Crystal  Space group  Case  Theory  Remark  Result
wurtzite-phase Al0.67Sc0.33N(0001) layer between two platinum (111) contacts held at the same potential  -  8 cation planes thick, ordered alloy with zigzag chains of the rarer cation, fcc Pt strained to fit the film, abrupt single-domain model, with 1/3 H added for each outermost cation at its top interface, polarized toward the top interface  PBEsol with a finer k-mesh on r²SCAN+rVV10 geometries  the same calculation in HSE06 missed its lab check  electron barrier Φ_e at the interface with negative bound polarization charge 1.56 eV; electron injection barrier at the electrode to which the polarization points 1.80 eV; Φ_p (P pointing away from the interface) 1.30 eV; depth of the valence-band maximum below the electrode Fermi level (P toward the interface) 1.06 eV
monoclinic hafnia  -  Si_Hf-Y_Hf, charge -1, C1 symmetry, atom: the defect's Si, with 4 O as neighbours  r2SCAN  the structure may be metastable in r2SCAN  on-site IFC along the stiffest principal axis (rest of the lattice fixed) 46.8 eV/Å²; intermediate principal value of the onsite force-constant tensor Φ_ii (all other atoms clamped) 40.5 eV/Å²; on-site force constant along the softest direction (all other atoms fixed) 27.1 eV/Å²
Sr2Nb5O9  P4/mmm  r2SCAN structure  r²SCAN+SOC + Boltzmann transport with a constant mean free path  the same calculation in r2SCAN missed its lab check; so anisotropic that a polycrystal's value can lie far from the mean  apparent Hall density at T = 295 K based on the magnitude of the average R_H 1.92 ×10²² cm⁻³; 295 K Hall mobility per nm of MFP 1.09 cm²/(V s)
AbA-BcB-CaC-AcA stacked WS2 homostructure of 4 layers  -  sites labeled bottom to top, uppercase for anions and lowercase for cations  optB86b-vdW  not checked against measurements  site-averaged electrostatic potential difference φ_2 − φ_1 (layers indexed bottom to top) -49.7 mV; site-averaged electrostatic potential difference φ_3 − φ_2 (layers indexed bottom to top) -58.0 mV; site-averaged electrostatic potential difference φ_4 − φ_3 (layers indexed bottom to top) -8.0 mV
am-InGaZnO4  -  O atom (neighbours Ga at 1.83 Å (which has 4 O), Ga at 1.88 Å (4 O), Zn at 1.97 Å (4 O); 2.42 Å from the defect) at interstitial H (charge 0; as H on metal; nearest metals Zn at 1.7 Å, Zn at 2.7 Å, Zn at 2.8 Å, Ga at 2.9 Å and Zn at 3.0 Å)  HSE06 on r²SCAN geometries  a learned potential made the glass; this form is never the stable one in HSE06  ¹⁷O isotropic hyperfine coupling constant -67.0 MHz; ¹⁷O hyperfine tensor eigenvalue closest to zero -52.0 MHz; oxygen-17 principal hyperfine parameter A of intermediate magnitude -53.0 MHz; principal value of A(¹⁷O) with the largest magnitude -96.0 MHz
Cu at the Σ7 (21-30)[0001] STGB of Ru (hcp)  -  replacing Ru, 3.28 solute atoms per nm²  PBEsol + Landauer transport  the same calculation in r2SCAN missed its lab check on pure metals' clean boundaries; the solute changed the boundary's structure; may not be converged  increase in resistance-area product over the clean boundary 0.013 fΩ m²; AR 0.592 fΩ m²; average reflection probability R 46.3 %; Landauer G/A 0.7820 ×10¹⁵ S/m²
Rh (rhodium metal)  Fm-3m  free-standing 0.4 nm thick (110) film, 3 monolayers  r2SCAN  magnetic here, unlike the bulk, perhaps spuriously; functionals differ widely on its moments  g(E_F), electronic density of states per atom at the Fermi level 1.56 states/(eV atom)
isolated neutral B–Pd diatomic system  -  lowest state found, E(AB) − E(A) − E(B)  scalar-relativistic LDA  not checked against measurements  interatomic potential energy U(r) at r = 1.5 Å -4.012 eV
aqueous oxidation of the Si-Si bond of Si(OH)-Si under the dimer of a nine-atom cage cut from Si(100) and capped with H (a cluster model of silicon) by peracetic acid  -  microsolvated by 3 additional H2O, c(etchant) = 1 mol/L, oxidation in multiple steps  ωB97M-V/SMD//B3LYP-D4  this method missed its lab check  ΔE_elec of the reactant complex vs. separated reactants -45.5 kJ/mol; electronic energy ΔE of transition state 1 (2 hydrogen transfers and Si–O bond formation) referenced to the free reactants 20.0 kJ/mol; electronic energy of the intermediate (IM, adduct) relative to the separated-reactant asymptote 4.5 kJ/mol; electronic energy of the second transition state relative to the separated reactants (Si-O forms, Si-Si breaks and O-O breaks) 11.4 kJ/mol; product complex (PC) electronic energy relative to infinitely separated reactants -568.1 kJ/mol
gas-phase dissociation Hthd⁻ → (CH3)3CC(OH)CHCO + tBu⁻  -  parent molecule: 2,2,6,6-tetramethyl-3,5-heptanedione (enol)  ωB97M-V//ωB97X-D3(BJ)  not checked against measurements; more diffuse functions might bind the anion more; the ion is at best metastable; a dipole-bound anion wouldn't show in this basis  energy of dissociation at 0 K 3.72 eV
Si-for-Ru substitution at the CSL interface of RuAl(110) and TiN(111) (N-terminated)  -  area per solute 1.64 nm², supercell with 13:21 surface cells, rotation angle 11.3°, in-plane strains in TiN of 1.7% and -1.2%  RPBE  not checked against measurements; an idealized interface, with no sites tried inside the TiN  lowest segregation energy, referenced to a substitutional site in bulk RuAl (negative values favour segregation) -1.30 eV
the reaction SiH2F2* → SiH2F* + F* on Si-terminated IrSi(011) (axes b < a < c)  -  -  harmonic transition-state theory on optB88-vdW//rev-vdW-DF2  the same calculation in rev-vdW-DF2 missed its lab check on barriers; the path may rise further; only an estimate, as no saddle converged  200 °C forward rate constant, log10(k/s⁻¹) 5.4; 300 °C forward rate constant, log10(k/s⁻¹) 6.5; 400 °C forward rate constant, log10(k/s⁻¹) 7.2; log10 k_b (s⁻¹ per site, unit coverages) at 300 °C -4.0; reactive sticking coefficient at 300 °C (log10) -6.0
reaction SiI* → I* + Si* on Si-terminated TaSi2(10-12)  -  -  harmonic transition-state theory on r²SCAN+rVV10//rev-vdW-DF2  the same calculation in rev-vdW-DF2 missed its lab check on barriers; the surface itself rearranges; the saddle is mainly another motion than the bond's breaking  log10 k_b (s⁻¹ per site, unit coverages) at 300 °C 5.3
reaction SiCl2SiCl3* → SiCl3* + SiCl2* on Si-terminated C54-TiSi2(111) precovered with 8.8 Si per nm²  -  slab cell with a surface area of 1.36 nm²  rev-vdW-DF2  not checked against measurements  ΔE_rxn (species adsorbed separately) -0.26 eV
beta-Si3N4  P63/m  B on Si's site next to C on Si's site, charge +1, spin 1, about Cs symmetry  DD-PBE0 on HSE06 geometries  -  integrated spin density summed over all B sites -0.02 electrons; integrated spin density summed over all C sites 0.00 electrons; integrated spin density summed over all N sites 2.00 electrons; integrated spin density summed over all Si sites 0.02 electrons
clean α-Al2O3(0001)  -  etch step Cl2(g) → Cl (on 1 Al) + Cl (on 1 O) (Cl2 breaking its Cl-Cl bond), 1.37 nm² slab cell  RPBE//r²SCAN+rVV10  not checked against measurements  adsorption energy before reaction (negative if bound) -0.23 eV; reaction energy ΔE_r from the isolated reactants to the product -0.19 eV
AlHf  Cmcm  Hf on Al's site paired with one Al vacancy  r2SCAN  not checked against measurements; a lower path may exist; uses lower magnetic states in which it wasn't relaxed  migration volume along b 4.8 Å3; Vineyard attempt frequency along b 19 THz; absolute value of the imaginary vibrational frequency of the transition state for the hop along b 1.6 THz
diamond cubic silicon  Fd-3m  Pt_Si-Sn_Si, spin magnetic moments of 1 and 0 μB in charge states +1 and 0, respectively  DD-r²SCAN + one-dimensional multiphonon theory with HSE06 coupling  the spin is unsure; from an extrapolated curve; such values missed their lab check badly, and real capture can be far faster  σ_p(T = 300 K) for direct multiphonon capture of a hole at a defect of charge 0 2.2e-15 cm²
aqueous reaction in which a water molecule cleaves the Si-O bond of SiF3-OB(OH)2 (model cluster for borosilicate glass)  -  3 additional explicit water molecules, pure water, associative mechanism  PBE0-D3(BJ)/SMD//B3LYP-D4  this method missed its lab check  relative Gibbs energy of the pre-reactive complex (25 °C, separated reactants as zero) 8.1 kJ/mol; first transition-state free energy referenced to the reactants at infinite separation (silicon–oxygen bond formation, 25 °C) 31.7 kJ/mol; ΔG of the first intermediate (adduct) vs. separated reactants at 25 °C 7.5 kJ/mol; ΔG(separated reactants → adduct Int2) at 25 °C 2.1 kJ/mol; ΔG(separated reactants → H-transfer TS3) at 25 °C 18.5 kJ/mol; Int3 adduct free energy vs. free reactants (25 °C) 20.1 kJ/mol
gaseous CrCl4⁺  -  cation of: chromium tetrachloride  ωB97M-V//ωB97X-D3(BJ)  -  GS spin multiplicity 2
α-quartz SiO2(0001) slab with a geminal hydroxyl coverage of 9.7 OH/nm²  -  ordered monolayer of the silanetriol C12H28O3Si (O-H* + R-Si(OH)3 → O-Si(OH)2R* + H2O, R = dodecyl), coverage 4.87 molecules nm⁻², 1 per surface cell  rev-vdW-DF2  not checked against measurements; the silanes aren't cross-linked; includes a rearrangement of the surface  reaction energy per molecule relative to the uncoated surface and gas-phase molecules (negative = favorable) -1.39 eV; monolayer formation energy per unit area from the uncoated surface and the gas (negative if favourable) -6.8 eV/nm²
CH3CH2C/Al3Sc(111) with mixed Al/Sc termination  -  -  r²SCAN+rVV10//rev-vdW-DF2  the same calculation in rev-vdW-DF2 missed its lab check  E_f (vs. CH4(g), H2(g)) 2.86 eV
CHF3 adsorbed on hydroxylated m-ZrO2(-111), 4.5 bridging OH nm⁻²  -  adsorbed without dissociation, 0.75/nm²  r²SCAN+rVV10  -  shortest interfacial F-Zr bond, adsorbate F to substrate Zr 2.58 angstrom; largest change in C-F bond length on adsorption 0.032 angstrom; largest change in C-H bond length on adsorption -0.004 angstrom
Al5W  P6322  Cl substitutional on Al, Al site, Wyckoff position 2d  r2SCAN  not checked against measurements  ΔE_f relative to the most stable Cl site (Al-rich limit set by E_f = 0 for a native defect) 1.55 eV; ΔE_f relative to the most stable Cl site (W-rich limit set by E_f = 0 for a native defect) 0.36 eV; defect formation energy relative to the lowest-energy Cl site, with chemical potentials halfway between their extremes 0.36 eV
Rh_4 cluster adsorbed on Mo(110)  -  most stable configuration found, no reaction with the surface  RPBE  the same calculation in r2SCAN+rVV10 missed its lab check  E_b = [n E_adatom/slab − E_cluster/slab − (n − 1) E_slab]/n 0.08 eV; detachment energy of one atom to an isolated adatom 0.19 eV; energy per atom relative to the bulk metal -0.54 eV; E_b/n relative to isolated gas-phase atoms (positive = bound) 5.53 eV; reaction energy for dissociation into adsorbed fragments of 2 and 2 atoms 0.33 eV
elementary step Ti(CH3CH(CH2)CH3)I3* → TiI3* + CH3CH(CH2)CH3* over γ-TiAl(110) with Al termination  -  -  harmonic transition-state theory on optB88-vdW//rev-vdW-DF2  the same calculation in rev-vdW-DF2 missed its lab check on barriers  200 °C forward rate constant, log10(k/s⁻¹) 9.1; 300 °C forward rate constant, log10(k/s⁻¹) 9.8; 400 °C forward rate constant, log10(k/s⁻¹) 10.2; log10 k_b (s⁻¹ per site, unit coverages) at 300 °C 8.6
non-crystalline In-Ga oxide of metal composition In:Ga = 3:1  -  O atom (bonded to 3 In at 2.07 to 2.18 Å), pristine, quenched model 2  r2SCAN  such values missed their lab check; a learned potential made the glass  electric quadrupole coupling constant C_Q of the O-17 nucleus 2.79 MHz; EFG asymmetry parameter η 0.68
non-crystalline Ga-Zn oxide of metal composition Ga:Zn = 1:2  -  O atom (bonded to 3 Zn; to 4 Zn without the defect; 3.41 Å from the defect) at an O vacancy holding one H (charge +1; as H on metal; the missing O was bonded to 1 Ga and 3 Zn; nearest metals Ga at 1.8 Å, Zn at 1.9 Å, Zn at 2.4 Å, Zn at 3.0 Å and Zn at 3.2 Å)  r2SCAN  not checked against measurements; a learned potential made the glass; without the cell's charged background, about 0.2 eV higher per unit of positive charge; with the core hole its sign may differ  initial-state O 1s core-level binding energy shift relative to the O average in the defect-free film -0.52 eV; O 1s binding energy shift in the initial-state approximation, relative to the same atom without the defect -0.17 eV
amorphous In-Zn oxide (In:Zn = 1:3)  -  Zn atom (bonded to 4 O; 3.82 Å from the defect) at an O vacancy holding two H (charge 0; as two H on metals; the missing O was bonded to 2 In and 2 Zn; nearest metals Zn at 1.9 Å, Zn at 2.3 Å, In at 2.4 Å, In at 2.6 Å and Zn at 2.7 Å)  r2SCAN  such values missed their lab check; a learned potential made the glass; includes a lasting rearrangement of the glass  ⁶⁷Zn NMR quadrupolar coupling parameter C_Q 16.5 MHz; EFG asymmetry parameter η 0.48
H loss from CH2* to give CH* and H* on the Si-terminated (210) facet of TiSi (axis convention b < c < a)  -  -  harmonic transition-state theory on RPBE//rev-vdW-DF2  -  200 °C forward rate constant, log10(k/s⁻¹) 3.9; 300 °C forward rate constant, log10(k/s⁻¹) 5.5; 400 °C forward rate constant, log10(k/s⁻¹) 6.7; log10 k_b (s⁻¹ per site, unit coverages) at 300 °C 7.9
2H-aluminum nitride  -  interstitial tantalum diffusion, path: the lowest for long-range travel within one plane, charge +2  r2SCAN  not checked against measurements  activation barrier for hopping 1.58 eV; volume of migration, defined as +∂E_m/∂p -0.6 Å3
ruthenium interstitial in amorphous Ni50Ta50  -  largest-void insertion with ionic relaxation, mean of the per-site values  r2SCAN  a learned potential made the glass  net atomic charge of Ru at its resting site from Bader analysis -1.03 e; volume enclosed by the zero-flux surfaces around Ru at its equilibrium site 17.6 Å3; local moment on the Ru atom at its resting site 0.0 Bohr magnetons; distance from Ru to its nearest neighbor at rest 2.45 angstrom